DFT results

At the r2SCAN level, RbCrCl3 in C2/c (remark: not the ground state) shows a maximum site-projected spin moment of 3.578 Bohr magnetons. According to HSE06, Zr substituting for Cu in delafossite CuGaO2 in R-3m (14.3% Zr) (remark: doubtful: differences from other cells or methods may come from unequal k-meshes, smearings or other settings) has a maximum site-projected spin moment of 0.696 Bohr magnetons. According to PBEsol, the dicalcium manganate (0 1 0) surface in Pbam, orthorhombic (9.2 Å slab) has a maximum site-projected spin moment of 2.543 Bohr magnetons. According to HSE06, Hf2MoNbO8 in C222, orthorhombic has a maximum site-projected spin moment of 2.547 Bohr magnetons. At the LDA level, a neutral Be antisite on the Si site in orthorhombic beryllium silicon nitride in Pna21, orthorhombic (cell size N_atoms = 32) (remark: doubtful: differences from other cells or methods may come from unequal k-meshes, smearings or other settings) shows a maximum site-projected spin moment of 0.062 Bohr magnetons. According to r2SCAN, the (001) surface of LiUN2 in I41/amd (11.0 Å film) has a maximum site-projected spin moment of 1.099 Bohr magnetons. According to r²SCAN+rVV10, trirutile VTa2O6 (remark: not the ground state) has a maximum site-projected spin moment of 2.194 Bohr magnetons. According to r2SCAN, W incorporated on the Al sublattice in YAP (yttrium orthoaluminate) (substitution level 1/8) (remark: doubtful: differences from other cells or methods may come from unequal k-meshes, smearings or other settings) has a maximum site-projected spin moment of 1.521 Bohr magnetons. At the HSE06 level, Ni3Pd in R-3m, rhombohedral (remark: doubtful: the run may have ended in a false, metastable or unconverged electronic or spin state) shows a maximum site-projected spin moment of 1.078 Bohr magnetons. According to LDA, a nanosheet of CrPO5 in P4/n, tetragonal (layer number N = 1) has a maximum site-projected spin moment of 1.077 Bohr magnetons. According to TASK, a neutral Mn vacancy in MnNaRb2H6 in P-3m1, trigonal (cell size N_atoms = 60) (remark: doubtful: differences from other cells or methods may come from unequal k-meshes, smearings or other settings) has a maximum site-projected spin moment of 3.402 Bohr magnetons. At the HSE06 level, MgLa2FeSe5S in P1 shows a maximum site-projected spin moment of 1.307 Bohr magnetons. At the r²SCAN+rVV10 level, SnMn2ZnO6 in R3, rhombohedral shows a maximum site-projected spin moment of 4.043 Bohr magnetons. According to r²SCAN+rVV10, P incorporated on the O sublattice (2-fold site) in VCdNaO4 in Cmcm, orthorhombic (substitution level 1/16) (remark: doubtful: the result may have an error that comes from the set-up or the analysis) has a maximum site-projected spin moment of 0.463 Bohr magnetons. At the r²SCAN+rVV10 level, the (100) surface of RbK2OsO4 in I-4m2 (12.7 Å film) shows a maximum site-projected spin moment of 0.457 Bohr magnetons. At the r2SCAN level, V4TaS8 in C2/m, monoclinic shows a maximum site-projected spin moment of 1.869 Bohr magnetons. According to r2SCAN, NiCa2Te4O10Cl2 in P-1, triclinic has a maximum site-projected spin moment of 1.644 Bohr magnetons. According to HSEsol, Co incorporated on the Cr sublattice (site 1 of 2) in Cr2Nb2HfN5 in R3m, rhombohedral (substitution level 1/8) has a maximum site-projected spin moment of 2.590 Bohr magnetons. At the HISS level, the PbNiF6 (10-10) surface in R-3, rhombohedral (6.0 Å slab) shows a maximum site-projected spin moment of 1.804 Bohr magnetons. At the optB88-vdW level, MnCrIn2O6 in P1, triclinic shows a maximum site-projected spin moment of 3.666 Bohr magnetons. At the v2-sregTM level, K2RuBr6 in C2/m shows a maximum site-projected spin moment of 1.464 Bohr magnetons. At the r2SCAN level, a neutral In vacancy in Cs2NaInH6 in Fm-3m (40-atom cell) shows a maximum site-projected spin moment of 0.100 Bohr magnetons. At the r²SCAN+rVV10 level, WZn2CuO6 in P1, triclinic shows a maximum site-projected spin moment of 0.670 Bohr magnetons. According to r2SCAN, a neutral Bi antisite on the S site in potassium bismuth sulfide in P-3m1, trigonal (cell size N_atoms = 36) has a maximum site-projected spin moment of 0.256 Bohr magnetons. According to LDA, MnSbSe2Br in Pnma, orthorhombic (remark: not the ground state) has a maximum site-projected spin moment of 4.532 Bohr magnetons. According to r2SCAN, the (10-10) surface of CoPt5 in P-62m (16.4 Å film) has a maximum site-projected spin moment of 2.377 Bohr magnetons. At the PBEsol+SOC level, LiFeO3 in R-3 shows a maximum site-projected spin moment of 2.116 Bohr magnetons and a largest magnitude of the atomic orbital moment μL of 0.002 Bohr magnetons. At the HSE06 level, Ni2Pt2Co in R3m, rhombohedral (remark: doubtful: the cells may be in different spin or electronic states, so their differences needn't come from the stated change) shows a maximum site-projected spin moment of 2.211 Bohr magnetons. According to OFR2, Pt incorporated on the Zn sublattice in chalcopyrite-type zinc silicon phosphide (25% Pt substitution) has a maximum site-projected spin moment of 0.000 Bohr magnetons. At the r²SCAN+D3(BJ) level, Si incorporated on the As sublattice in ordered RbSr0.5Ca0.5As in P-4m2, tetragonal (substitution level 1/8) (remark: doubtful: differences from other cells or methods may come from unequal k-meshes, smearings or other settings) shows a maximum site-projected spin moment of 0.202 Bohr magnetons. According to HSE06, RhCs2F6 in P-3m1, trigonal has a maximum site-projected spin moment of 0.806 Bohr magnetons. According to LDA, substitutional Cd in hexagonal diamond silicon (substitution level 1/48) has a maximum site-projected spin moment of 0.000 Bohr magnetons.